Simulation summary

## cubic NbWMo<sub>2</sub> (F-43m, No. 216), (1 1 0) surface, 6.7-Å-thick slab
r2SCAN meta-GGA results
work function φ: 4.70 eV